Simulation summary

Mn_3 on clean W-terminated WC(0001), lowest-energy structure lying parallel to the surface; r2SCAN+rVV10; shortest Mn-Mn distance within the cluster 2.70 Å; shortest distance to a surface W atom 2.68 Å; net Bader charge on the cluster 0.48 e; net Hirshfeld spin moment on the cluster 12.3 μB; adhesion energy against the free cluster frozen in this shape (positive if bound) 8.06 eV
a 6-atom Mn cluster on bare ZrN(100), lowest flat-lying form; r2SCAN+rVV10; shortest Mn-Mn distance within the cluster 2.89 Å; shortest distance to a surface N atom 2.08 Å; net Bader charge on the cluster 0.13 e; net Hirshfeld spin moment on the cluster 27.0 μB; adhesion energy against the free cluster frozen in this shape (positive if bound) 11.68 eV
cluster of 6 Mn atoms on Ir(111), most favorable stacked or standing-up configuration; r2SCAN+rVV10 (remark: the heaped form may be barely stable, or a saddle); shortest Mn-Mn distance within the cluster 2.49 Å; shortest distance to a surface Ir atom 2.50 Å; net Bader charge on the cluster 2.87 e; net Hirshfeld spin moment on the cluster 9.4 μB; adhesion energy against the free cluster frozen in this shape (positive if bound) 15.73 eV
2-atom manganese nucleus on the clean GaAs(110) surface, lowest-energy structure lying parallel to the surface; r2SCAN+rVV10; shortest Mn-Mn distance within the cluster 2.73 Å; shortest distance to a surface Ga atom 2.50 Å; net Bader charge on the cluster 1.16 e; net Hirshfeld spin moment on the cluster 0.3 μB; adhesion energy against the free cluster frozen in this shape (positive if bound) 4.11 eV
a 3-atom Mn cluster on bare TaC(100), lowest flat-lying form; r2SCAN+rVV10 (remark: its magnetic state differs between methods); shortest Mn-Mn distance within the cluster 2.74 Å; shortest distance to a surface C atom 1.98 Å; net Bader charge on the cluster 0.86 e; net Hirshfeld spin moment on the cluster 13.3 μB; adhesion energy against the free cluster frozen in this shape (positive if bound) 7.09 eV